Relaxed structures from a DFT study of these cases:
- a regular Si-Si bond with added 2 H near the interface of SiO2 on Si0.5Ge0.5(001) strained to Si
- a regular Si-Si bond near the interface of SiO2 on Si0.5Ge0.5(001) strained to Si

They can include metastable forms and reference structures, such as a clean host or a free molecule. Learned potentials proposed many of the starting structures, and made any amorphous part.

A periodic cell (Ge44H8O69Si89, charge +2), relaxed in r2SCAN:
210
Lattice="10.8886 0 0 0 10.8886 0 0.5626 0.159 30.5215" pbc="T T T"
O 2.866 8.156 0.139
O 8.383 2.666 0.255
Si 4.397 4.143 0.632
Si 1.693 7.083 0.583
Si 3.934 9.319 0.626
Si 1.319 1.237 0.709
Si 9.134 9.098 0.744
Si 7.287 1.542 0.762
Si 9.451 3.783 0.833
Si 7.499 7.344 0.754
Si 2.801 5.395 1.866
Ge 5.624 8.229 1.936
Ge 5.724 2.797 2.046
Si 8.314 5.494 1.989
Ge 0.139 8.23 1.956
Si 2.813 10.876 2.003
Si 8.283 10.818 2.114
Ge 0.115 2.641 2.17
Ge 4.21 6.764 3.296
Ge 4.223 1.386 3.352
Si 1.539 4.085 3.393
Ge 9.716 6.789 3.419
Si 1.491 9.549 3.422
Ge 9.63 1.266 3.546
Si 7.025 4.158 3.465
Si 6.883 9.55 3.478
Si 2.882 8.174 4.731
Si 2.896 2.764 4.781
Si 8.33 2.763 4.842
Ge 0.174 5.396 4.843
Ge 5.56 5.434 4.82
Si 8.312 8.189 4.785
Ge 0.15 10.808 4.919
Ge 5.535 10.896 4.861
Ge 1.558 1.378 6.212
Ge 6.972 1.392 6.231
Si 4.202 4.084 6.226
Si 9.669 4.066 6.246
Ge 1.576 6.815 6.2
Ge 6.98 6.82 6.21
Si 4.16 9.509 6.207
Si 9.618 9.485 6.26
Ge 0.168 2.74 7.647
Ge 5.598 2.774 7.639
Si 2.875 5.422 7.626
Si 8.305 5.406 7.607
Ge 0.161 8.172 7.624
Ge 5.584 8.213 7.617
Si 2.849 10.852 7.617
Si 8.294 10.864 7.628
Ge 9.641 1.347 9.046
Ge 4.198 1.358 8.997
Si 1.555 4.077 9.033
Si 6.993 4.092 9.048
Ge 4.212 6.809 9.042
Ge 9.656 6.773 9.008
Si 1.522 9.525 9.034
Si 6.956 9.546 9.036
Si 2.902 2.746 10.42
Ge 11.038 5.384 10.421
Si 2.868 8.208 10.439
Si 8.306 8.17 10.376
Ge 5.568 10.892 10.434
Si 8.316 2.749 10.457
Ge 5.61 5.419 10.453
Ge 11.03 10.839 10.455
Ge 1.576 1.353 11.819
Si 4.23 4.071 11.845
Ge 1.549 6.765 11.818
Ge 7.016 6.814 11.849
Si 9.604 9.48 11.796
Si 4.192 9.57 11.84
Ge 6.934 1.394 11.871
Si 9.669 4.078 11.854
Ge 11.112 2.763 13.213
Si 2.922 5.412 13.233
Ge 10.95 8.091 13.176
Ge 5.61 8.249 13.191
Si 8.253 10.8 13.18
Ge 5.571 2.799 13.349
Si 8.34 5.407 13.266
Si 2.883 10.895 13.29
Ge 9.632 1.326 14.464
Si 1.486 9.411 14.489
Si 1.612 4.078 14.644
Ge 4.276 6.849 14.597
Si 7.012 4.155 14.728
Ge 9.65 6.752 14.746
Si 6.941 9.535 14.678
Ge 4.184 1.397 14.797
Si 10.874 10.651 15.713
Si 2.796 8.143 15.95
Si 8.347 2.654 15.957
Ge 11.14 5.371 16.087
Ge 5.785 5.693 16.112
Si 8.213 8.127 16.102
Si 3.034 2.989 16.206
Ge 5.625 10.891 16.158
O 1.086 0.69 16.716
H 1.915 0.228 17.008
Si 10.047 3.61 17.228
Si 9.348 9.753 17.207
Si 3.995 9.583 17.313
Si 7.296 1.169 17.421
Si 4.234 4.579 17.378
Si 1.841 6.552 17.387
O 2.28 2.549 17.685
Si 0.753 2.026 17.784
Ge 6.852 7.169 17.806
O 3.059 5.603 17.935
O 8.419 10.917 17.887
H 3.041 10.573 17.951
O 5.029 3.944 18.645
H 9.702 3.944 18.629
O 6.845 2.002 18.743
O 1.123 7.208 18.716
O 10.157 9.12 18.712
Si 5.295 8.587 18.932
O 11.18 1.157 19.074
H 10.604 9.882 19.136
Si 6.345 3.396 19.406
O 7.567 4.481 19.406
O 9.537 6.515 19.391
Si 10.693 7.611 19.507
Si 7.96 6.046 19.67
O 5.912 9.878 19.744
O 4.701 7.561 20.06
Si 10.933 1.265 20.694
O 5.893 3.108 20.907
O 9.351 1.204 21.044
O 11.046 8.166 20.956
O 0.732 2.63 21.138
O 0.698 10.757 21.229
O 4.649 0.815 21.31
O 7.776 6.327 21.259
Si 5.637 10.432 21.259
O 3.299 3.025 21.505
Si 4.556 7.687 21.684
Si 4.741 2.371 21.77
O 7.052 10.912 21.841
O 1.6 5 21.914
O 3.032 7.3 22.043
Si 10.939 9.452 21.965
Si 1.826 3.386 22.075
O 4.945 9.214 22.078
Si 8.593 0.275 22.166
O 9.358 9.729 22.154
O 5.535 6.671 22.45
Si 7.028 6.114 22.707
Si 2.337 6.09 22.87
O 7.006 4.554 23.148
O 5.226 2.545 23.298
O 0.811 9.17 23.332
O 8.747 0.977 23.589
O 1.544 2.818 23.551
O 3.485 5.254 23.633
O 7.707 6.983 23.883
O 1.333 6.696 23.967
Si 6.226 3.517 24.139
H 1.963 3.205 24.329
Si 0.666 8.06 24.517
O 10.008 7.767 24.751
O 7.224 2.576 24.982
Si 8.095 1.213 25.052
O 5.362 4.397 25.182
Si 3.925 5.122 25.182
Si 8.582 7.225 25.232
O 7.185 10.805 25.43
O 2.758 4.181 25.806
O 1.352 8.607 25.842
O 4.021 6.581 25.851
O 8.736 5.816 26.023
O 9.33 1.427 26.062
O 7.956 8.371 26.191
O 5.436 8.829 26.205
Si 6.876 9.557 26.436
H 2.822 10.601 26.359
O 0.776 2.673 26.665
Si 4.548 7.671 26.935
Si 2.155 9.45 26.975
Si 2.05 3.554 27.124
Si 10.175 2.238 27.174
O 9.382 3.619 27.497
Si 8.989 5.196 27.505
O 3.267 8.419 27.586
O 3.143 2.617 27.85
O 5.298 4.172 27.925
O 6.919 10.176 27.933
O 5.429 6.85 28.024
O 1.643 4.782 28.078
O 1.113 9.977 28.092
O 10.206 6.047 28.189
O 5.412 1.47 28.253
O 7.62 5.364 28.34
O 10.37 1.204 28.41
Si 4.592 2.834 28.529
Si 6.036 5.461 28.605
Si 6.171 0.244 29.004
Si 0.602 5.541 29.051
Si 11.024 10.773 29.105
O 9.907 9.746 29.689
O 1.423 6.731 29.776
H 7.76 7.274 29.845
O 5.1 10.231 29.823
O 7.263 0.917 29.98
O 4.441 3.132 30.116
O 10.925 4.475 30.116
H 2.444 2.271 30.204
O 5.765 5.393 30.209
O 0.934 0.321 30.436

A periodic cell (Ge44H8O69Si89, charge +2), relaxed in r2SCAN:
210
Lattice="10.8886 0 0 0 10.8886 0 0.5626 0.159 30.5215" pbc="T T T"
O 2.863 8.152 0.145
O 8.378 2.661 0.257
Si 4.388 4.138 0.632
Si 1.691 7.077 0.591
Si 3.934 9.313 0.632
Si 1.319 1.227 0.712
Si 9.13 9.091 0.75
Si 7.282 1.535 0.763
Si 9.447 3.777 0.838
Si 7.494 7.339 0.762
Si 2.795 5.388 1.873
Ge 5.619 8.222 1.946
Ge 5.715 2.791 2.046
Si 8.308 5.487 1.996
Ge 0.133 8.223 1.964
Si 2.812 10.871 2.01
Si 8.275 10.812 2.119
Ge 0.108 2.629 2.174
Ge 4.201 6.759 3.306
Ge 4.217 1.383 3.361
Si 1.53 4.077 3.398
Ge 9.708 6.784 3.427
Si 1.484 9.546 3.429
Si 7.015 4.152 3.469
Si 6.875 9.546 3.486
Ge 9.619 1.26 3.553
Si 2.872 8.17 4.739
Si 2.886 2.759 4.789
Si 8.319 2.758 4.849
Ge 5.55 5.427 4.827
Si 8.303 8.185 4.793
Ge 0.165 5.39 4.851
Ge 0.138 10.803 4.925
Ge 5.527 10.891 4.871
Ge 1.543 1.374 6.219
Ge 6.96 1.389 6.241
Si 4.191 4.08 6.235
Ge 1.564 6.811 6.209
Ge 6.968 6.816 6.218
Si 4.148 9.506 6.217
Si 9.658 4.061 6.256
Si 9.606 9.481 6.27
Si 2.863 5.418 7.638
Si 8.292 5.402 7.617
Ge 0.149 8.168 7.635
Ge 5.571 8.207 7.626
Si 2.831 10.848 7.625
Si 8.28 10.859 7.639
Ge 0.157 2.737 7.659
Ge 5.585 2.77 7.651
Ge 4.173 1.36 9.004
Si 1.541 4.077 9.048
Ge 9.641 6.77 9.018
Si 1.508 9.521 9.05
Si 6.938 9.542 9.049
Ge 9.626 1.344 9.055
Si 6.978 4.091 9.06
Ge 4.198 6.806 9.054
Si 2.888 2.748 10.44
Ge 11.023 5.385 10.436
Si 8.292 8.166 10.388
Ge 5.532 10.886 10.437
Si 8.302 2.747 10.467
Ge 5.592 5.416 10.469
Si 2.853 8.201 10.456
Ge 11.013 10.839 10.468
Ge 1.553 1.356 11.833
Ge 1.534 6.762 11.84
Si 9.59 9.474 11.81
Ge 6.895 1.394 11.858
Si 4.214 4.076 11.871
Si 9.658 4.074 11.866
Ge 7 6.811 11.863
Si 4.165 9.571 11.863
Ge 11.096 2.764 13.237
Ge 10.949 8.101 13.199
Ge 5.589 8.243 13.207
Si 8.206 10.799 13.158
Si 2.898 5.408 13.268
Si 8.325 5.401 13.277
Si 2.837 10.886 13.313
Ge 5.555 2.787 13.365
Ge 9.581 1.306 14.43
Si 1.438 9.425 14.549
Ge 4.248 6.865 14.624
Si 1.6 4.064 14.688
Si 7.004 4.142 14.743
Ge 9.658 6.735 14.747
Si 6.93 9.541 14.685
Ge 4.133 1.407 14.797
Si 10.895 10.78 15.759
Si 8.419 2.687 15.964
Si 2.795 8.186 15.989
Ge 11.125 5.363 16.124
Ge 5.769 5.684 16.11
Si 8.226 8.124 16.09
Ge 5.557 10.877 16.136
Si 3.012 2.962 16.266
O 1.033 0.834 16.603
Si 9.4 9.725 17.19
Si 7.169 1.281 17.318
Si 10.1 3.59 17.32
Si 4.213 4.588 17.393
Si 1.836 6.574 17.39
Si 3.953 9.632 17.398
Si 0.797 1.939 17.763
O 2.296 2.567 17.757
Ge 6.875 7.147 17.786
O 3.051 5.627 17.941
O 8.242 10.825 18.015
H 3.051 10.596 18.088
O 6.785 2.043 18.698
O 5.014 4.014 18.69
H 9.662 3.977 18.674
O 1.133 7.237 18.728
O 10.182 9.167 18.727
H 7.69 10.402 18.725
Si 5.34 8.574 18.894
H 10.739 9.926 19.028
O 11.194 1.04 19.056
Si 6.335 3.443 19.409
O 7.576 4.499 19.409
O 9.544 6.568 19.418
Si 10.717 7.644 19.531
Si 7.975 6.063 19.677
O 6.097 9.84 19.71
O 4.756 7.571 20.047
Si 10.987 1.248 20.669
O 5.931 3.118 20.913
O 9.404 1.202 21.041
O 0.782 2.639 21.042
O 11.089 8.2 20.972
O 4.729 0.805 21.227
Si 5.722 10.428 21.219
O 7.788 6.323 21.27
O 0.765 10.789 21.302
O 3.335 2.988 21.497
Si 4.592 7.693 21.666
Si 4.782 2.348 21.75
O 1.661 5.004 21.848
O 7.12 10.921 21.819
Si 1.852 3.386 22.015
O 3.066 7.316 22.029
O 5.002 9.226 22.027
Si 10.995 9.474 22
Si 8.653 0.294 22.182
O 9.412 9.747 22.189
O 5.552 6.679 22.454
Si 7.037 6.106 22.717
Si 2.369 6.088 22.833
O 7 4.547 23.158
O 5.263 2.496 23.283
O 0.848 9.163 23.37
O 1.513 2.835 23.486
O 8.769 1.007 23.599
O 3.505 5.25 23.613
O 1.343 6.672 23.923
O 7.716 6.971 23.894
Si 6.227 3.494 24.14
H 1.915 3.216 24.277
Si 0.685 8.021 24.521
O 10.025 7.728 24.747
O 7.23 2.571 24.998
Si 8.105 1.212 25.063
O 5.34 4.354 25.176
Si 3.92 5.113 25.169
Si 8.595 7.211 25.241
O 7.201 10.794 25.42
O 2.734 4.194 25.789
O 4.038 6.569 25.84
O 1.366 8.526 25.866
O 8.732 5.804 26.038
O 9.333 1.415 26.081
O 7.983 8.371 26.192
O 5.457 8.812 26.191
H 2.798 10.562 26.33
Si 6.891 9.549 26.431
O 0.779 2.667 26.659
Si 4.568 7.658 26.926
Si 2.158 9.411 26.975
Si 2.051 3.554 27.114
Si 10.186 2.228 27.186
O 9.392 3.608 27.511
Si 8.996 5.185 27.519
O 3.294 8.408 27.587
O 3.154 2.619 27.825
O 5.316 4.162 27.924
O 6.919 10.172 27.927
O 5.452 6.838 28.013
O 1.646 4.77 28.085
O 1.116 9.945 28.091
O 10.214 6.04 28.191
O 5.408 1.46 28.256
O 10.394 1.191 28.417
O 7.633 5.349 28.363
Si 4.595 2.829 28.524
Si 6.046 5.451 28.61
Si 6.171 0.235 29.006
Si 0.607 5.533 29.057
Si 11.037 10.752 29.107
O 9.911 9.736 29.694
O 1.429 6.723 29.779
O 5.106 10.219 29.827
H 7.75 7.273 29.854
O 7.265 0.911 29.977
O 4.429 3.133 30.108
O 10.923 4.471 30.122
H 2.434 2.266 30.206
O 5.756 5.39 30.211
O 0.954 0.295 30.436

A periodic cell (Ge44H8O69Si89, charge +2), relaxed in r2SCAN:
210
Lattice="10.8886 0 0 0 10.8886 0 0.5626 0.159 30.5215" pbc="T T T"
O 2.863 8.152 0.143
O 8.379 2.661 0.253
Si 4.384 4.138 0.631
Si 1.691 7.077 0.589
Si 3.933 9.313 0.632
Si 1.318 1.224 0.709
Si 9.129 9.09 0.749
Si 7.282 1.536 0.759
Si 9.449 3.776 0.835
Si 7.494 7.338 0.76
Si 2.795 5.39 1.874
Ge 5.619 8.222 1.944
Ge 5.715 2.79 2.042
Si 8.31 5.486 1.993
Ge 0.134 8.223 1.961
Si 2.812 10.87 2.009
Si 8.275 10.813 2.115
Ge 0.11 2.63 2.171
Ge 4.202 6.759 3.305
Ge 4.218 1.382 3.358
Si 1.531 4.077 3.397
Ge 9.71 6.783 3.425
Si 1.484 9.545 3.428
Ge 9.621 1.26 3.55
Si 7.016 4.151 3.466
Si 6.876 9.547 3.483
Si 2.874 8.17 4.739
Si 2.889 2.76 4.786
Si 8.321 2.758 4.847
Ge 0.166 5.39 4.849
Ge 5.553 5.428 4.825
Si 8.305 8.185 4.789
Ge 0.14 10.803 4.925
Ge 5.528 10.892 4.868
Ge 1.548 1.376 6.216
Ge 6.963 1.388 6.239
Si 4.193 4.081 6.232
Ge 1.566 6.811 6.208
Ge 6.972 6.817 6.215
Si 4.151 9.507 6.215
Si 9.66 4.062 6.253
Si 9.607 9.48 6.267
Ge 5.588 2.771 7.647
Si 2.866 5.418 7.635
Si 8.297 5.404 7.614
Ge 0.15 8.167 7.632
Ge 5.577 8.209 7.624
Si 2.836 10.85 7.622
Si 8.283 10.859 7.637
Ge 0.162 2.738 7.656
Ge 9.632 1.344 9.05
Ge 4.18 1.36 9.004
Si 1.546 4.078 9.048
Ge 4.202 6.808 9.048
Ge 9.647 6.768 9.02
Si 1.509 9.524 9.041
Si 6.943 9.542 9.05
Si 6.982 4.093 9.054
Si 2.893 2.748 10.438
Ge 11.03 5.384 10.44
Si 2.855 8.205 10.443
Si 8.299 8.166 10.39
Ge 5.541 10.889 10.439
Si 8.309 2.75 10.457
Ge 5.598 5.418 10.463
Ge 11.017 10.839 10.465
Ge 1.559 1.355 11.832
Ge 1.541 6.774 11.835
Si 9.598 9.476 11.812
Ge 6.914 1.397 11.855
Si 4.221 4.078 11.866
Si 9.662 4.068 11.866
Ge 7.004 6.81 11.861
Si 4.162 9.572 11.852
Ge 11.095 2.753 13.239
Ge 10.96 8.107 13.202
Ge 5.585 8.246 13.19
Si 8.219 10.805 13.162
Si 2.91 5.42 13.257
Si 8.334 5.399 13.275
Si 2.839 10.883 13.311
Ge 5.573 2.793 13.356
Ge 9.611 1.281 14.458
Ge 4.264 6.868 14.623
Si 1.444 9.433 14.564
Si 1.598 4.081 14.665
Si 7.014 4.145 14.747
Ge 9.65 6.748 14.742
Si 6.921 9.54 14.662
Ge 4.157 1.403 14.779
Si 10.882 10.731 15.817
Si 8.413 2.664 15.964
Si 2.804 8.178 15.989
Ge 11.142 5.393 16.117
Ge 5.805 5.713 16.114
Si 8.226 8.161 16.059
Ge 5.568 10.874 16.134
Si 3.068 3.009 16.199
O 1.028 0.791 16.685
Si 7.194 1.244 17.336
Si 10.071 3.635 17.304
Si 9.445 9.635 17.29
Si 4.243 4.617 17.375
Si 1.844 6.587 17.417
Si 3.976 9.612 17.395
Si 0.835 2.055 17.654
O 2.338 2.614 17.707
Ge 6.93 7.157 17.789
O 3.066 5.626 17.94
O 8.268 10.824 18.028
H 3.079 10.573 18.103
O 6.804 2.022 18.708
H 9.707 3.933 18.703
O 5.028 3.988 18.658
O 1.133 7.234 18.737
O 10.071 9.034 18.695
H 7.748 10.421 18.768
H 0.557 0.136 18.889
Si 5.373 8.565 18.895
O 0.409 1.078 19.092
Si 6.349 3.435 19.392
O 7.594 4.484 19.386
O 9.598 6.472 19.463
Si 10.667 7.693 19.467
Si 8.023 6.042 19.675
O 6.096 9.854 19.708
O 4.785 7.576 20.06
Si 10.987 1.288 20.79
O 5.933 3.13 20.899
O 11.075 8.195 20.945
O 0.79 2.69 21.021
O 9.403 1.259 21.067
O 4.704 0.823 21.203
Si 5.71 10.452 21.203
O 7.768 6.303 21.26
O 0.761 10.808 21.316
O 3.336 3.019 21.474
Si 4.779 2.364 21.73
Si 4.61 7.715 21.674
O 1.666 5.049 21.836
O 7.098 10.987 21.802
Si 1.87 3.442 22.006
O 3.081 7.354 22.038
O 5.014 9.252 22.031
Si 10.962 9.452 21.954
O 9.382 9.766 22.128
Si 8.63 0.308 22.181
O 5.558 6.706 22.483
Si 7.04 6.108 22.715
Si 2.371 6.13 22.83
O 6.988 4.549 23.162
O 5.248 2.502 23.266
O 0.795 9.181 23.344
O 1.505 2.86 23.458
O 8.773 0.992 23.608
O 3.492 5.266 23.608
O 1.343 6.705 23.921
O 7.743 6.965 23.885
Si 6.212 3.492 24.134
H 1.889 3.225 24.266
Si 0.678 8.054 24.513
O 10.031 7.743 24.785
O 7.213 2.561 24.984
Si 8.093 1.207 25.067
O 5.318 4.343 25.172
Si 3.904 5.113 25.164
Si 8.596 7.209 25.247
O 7.191 10.787 25.417
O 2.713 4.191 25.772
O 4.026 6.562 25.845
O 1.389 8.59 25.83
O 8.732 5.8 26.039
O 9.317 1.419 26.087
O 7.962 8.361 26.194
O 5.44 8.812 26.191
Si 6.877 9.543 26.431
H 2.831 10.594 26.377
O 0.768 2.664 26.656
Si 4.555 7.655 26.929
Si 2.166 9.434 26.979
Si 2.041 3.555 27.107
Si 10.176 2.228 27.191
O 9.386 3.61 27.518
Si 8.992 5.187 27.523
O 3.279 8.404 27.588
O 3.15 2.626 27.816
O 5.312 4.165 27.921
O 6.908 10.173 27.924
O 5.442 6.84 28.015
O 1.638 4.773 28.073
O 1.109 9.95 28.087
O 10.209 6.043 28.196
O 5.401 1.463 28.255
O 10.386 1.192 28.42
O 7.627 5.354 28.362
Si 4.589 2.833 28.52
Si 6.04 5.454 28.61
Si 6.165 0.238 29.004
Si 0.605 5.534 29.056
Si 11.03 10.752 29.108
O 9.906 9.734 29.692
O 1.431 6.721 29.777
O 5.101 10.222 29.827
H 7.75 7.274 29.852
O 7.263 0.913 29.971
O 4.42 3.138 30.105
O 10.927 4.467 30.119
H 2.434 2.255 30.197
O 5.753 5.391 30.211
O 0.948 0.293 30.437

A periodic cell (Ge44H8O69Si89, charge +2), relaxed in r2SCAN:
210
Lattice="10.8886 0 0 0 10.8886 0 0.5626 0.159 30.5215" pbc="T T T"
O 2.857 8.153 0.136
O 8.375 2.663 0.251
Si 4.382 4.143 0.633
Si 1.685 7.08 0.585
Si 3.926 9.315 0.63
Si 1.313 1.231 0.71
Si 9.125 9.096 0.749
Si 7.277 1.54 0.76
Si 9.445 3.779 0.831
Si 7.49 7.342 0.759
Si 2.792 5.395 1.872
Ge 5.615 8.227 1.942
Ge 5.714 2.796 2.043
Si 8.309 5.491 1.991
Ge 0.131 8.227 1.959
Si 2.807 10.872 2.006
Si 8.272 10.818 2.116
Ge 0.108 2.638 2.17
Ge 4.202 6.763 3.304
Ge 4.216 1.385 3.356
Si 1.531 4.083 3.398
Ge 9.709 6.787 3.424
Si 1.484 9.547 3.427
Ge 9.621 1.265 3.549
Si 7.017 4.155 3.466
Si 6.875 9.55 3.483
Si 2.875 8.174 4.739
Si 2.89 2.764 4.785
Si 8.323 2.763 4.847
Ge 5.555 5.432 4.824
Si 8.306 8.189 4.788
Ge 0.168 5.396 4.851
Ge 0.143 10.808 4.921
Ge 5.53 10.897 4.868
Ge 1.551 1.379 6.216
Ge 6.967 1.392 6.24
Si 4.197 4.083 6.231
Ge 1.569 6.816 6.21
Ge 6.975 6.82 6.215
Si 4.154 9.51 6.215
Si 9.663 4.066 6.254
Si 9.612 9.485 6.264
Ge 5.592 2.775 7.648
Si 2.873 5.422 7.634
Si 8.3 5.408 7.615
Ge 0.153 8.175 7.634
Ge 5.582 8.213 7.624
Si 2.841 10.855 7.623
Si 8.293 10.864 7.636
Ge 0.166 2.741 7.656
Ge 4.188 1.361 9.006
Si 1.554 4.079 9.044
Ge 4.21 6.81 9.05
Ge 9.651 6.773 9.02
Si 1.514 9.53 9.044
Si 6.955 9.546 9.044
Ge 9.641 1.347 9.055
Si 6.988 4.094 9.057
Si 2.9 2.751 10.439
Ge 11.038 5.387 10.433
Si 2.863 8.21 10.442
Si 8.306 8.172 10.391
Ge 5.562 10.894 10.434
Si 8.315 2.752 10.462
Ge 5.606 5.422 10.467
Ge 11.03 10.847 10.475
Ge 1.577 1.363 11.847
Ge 1.546 6.775 11.829
Si 9.601 9.485 11.814
Si 4.184 9.574 11.84
Ge 6.926 1.398 11.864
Si 4.229 4.077 11.868
Si 9.674 4.075 11.862
Ge 7.013 6.814 11.866
Ge 11.09 2.755 13.245
Ge 10.969 8.112 13.195
Ge 5.598 8.256 13.194
Si 8.232 10.809 13.177
Si 2.914 5.423 13.254
Si 8.349 5.403 13.274
Si 2.89 10.892 13.305
Ge 5.582 2.799 13.362
Ge 9.624 1.286 14.476
Si 1.475 9.446 14.522
Ge 4.279 6.856 14.621
Si 1.607 4.084 14.666
Si 7.037 4.143 14.745
Ge 9.639 6.777 14.743
Si 6.923 9.54 14.675
Ge 4.205 1.39 14.807
Si 10.921 10.71 15.784
Si 8.377 2.639 15.981
Si 2.825 8.208 15.969
Ge 11.1 5.38 16.117
Ge 5.827 5.71 16.112
Si 8.23 8.18 16.082
Si 3.067 2.99 16.195
Ge 5.646 10.896 16.187
O 1.036 0.782 16.688
Si 10.049 3.613 17.299
Si 1.905 6.523 17.3
Si 9.443 9.705 17.264
Si 4.287 4.57 17.355
Si 3.996 9.633 17.37
Si 7.361 1.129 17.45
Si 0.827 2.046 17.645
O 2.323 2.627 17.706
Ge 6.913 7.173 17.799
O 3.099 5.602 17.934
O 8.489 10.89 17.929
H 3.079 10.577 18.076
O 5.066 3.922 18.628
O 10.249 8.98 18.569
H 9.716 3.937 18.701
O 6.898 1.978 18.769
H 0.484 0.134 18.869
O 1.244 7.088 18.914
Si 5.334 8.575 18.899
O 0.4 1.08 19.095
Si 6.379 3.378 19.397
O 7.592 4.473 19.42
O 9.597 6.474 19.458
Si 10.616 7.71 19.492
H 1.89 6.939 19.633
Si 7.995 6.037 19.671
O 5.961 9.849 19.747
O 4.677 7.571 20.033
Si 10.945 1.285 20.78
O 5.906 3.102 20.898
O 11.087 8.206 20.942
O 0.746 2.687 21.029
O 9.364 1.241 21.062
Si 5.646 10.43 21.235
O 4.648 0.808 21.275
O 7.774 6.328 21.26
O 0.736 10.816 21.325
O 3.305 3.026 21.467
Si 4.747 2.362 21.741
Si 4.564 7.696 21.656
O 1.63 5.041 21.835
O 7.047 10.941 21.838
Si 1.838 3.426 22.005
O 3.023 7.31 21.993
Si 10.943 9.469 21.97
O 4.952 9.218 22.067
O 9.359 9.744 22.114
Si 8.586 0.283 22.165
O 5.519 6.665 22.427
Si 7.013 6.107 22.697
Si 2.339 6.107 22.846
O 6.984 4.548 23.137
O 5.205 2.534 23.278
O 0.786 9.173 23.348
O 1.482 2.86 23.464
O 8.757 0.964 23.594
O 3.47 5.26 23.613
O 1.317 6.697 23.929
O 7.67 6.973 23.888
Si 6.204 3.505 24.123
H 1.895 3.205 24.267
Si 0.638 8.044 24.515
O 9.981 7.738 24.725
O 7.207 2.563 24.958
Si 8.083 1.206 25.051
O 5.333 4.377 25.165
Si 3.902 5.115 25.169
Si 8.555 7.213 25.231
O 7.173 10.796 25.419
O 2.725 4.178 25.777
O 4.006 6.573 25.835
O 1.319 8.565 25.851
O 8.716 5.808 26.026
O 9.31 1.427 26.066
O 7.948 8.37 26.187
O 5.425 8.82 26.193
H 2.784 10.572 26.323
Si 6.862 9.552 26.432
O 0.759 2.669 26.651
Si 4.536 7.662 26.924
Si 2.13 9.428 26.968
Si 2.033 3.554 27.109
Si 10.162 2.234 27.177
O 9.37 3.616 27.498
Si 8.977 5.193 27.511
O 3.253 8.409 27.573
O 3.133 2.623 27.829
O 5.292 4.168 27.916
O 6.901 10.178 27.924
O 5.419 6.842 28.01
O 1.627 4.783 28.062
O 1.097 9.967 28.085
O 10.196 6.045 28.185
O 5.393 1.467 28.253
O 7.61 5.361 28.345
O 10.364 1.198 28.407
Si 4.578 2.834 28.524
Si 6.024 5.457 28.604
Si 6.157 0.243 29.005
Si 0.593 5.538 29.048
Si 11.015 10.765 29.106
O 9.897 9.742 29.69
O 1.419 6.724 29.773
O 5.092 10.225 29.823
H 7.749 7.275 29.851
O 7.254 0.918 29.972
O 4.42 3.14 30.108
O 10.915 4.468 30.106
H 2.435 2.261 30.201
O 5.746 5.394 30.205
O 0.932 0.313 30.431
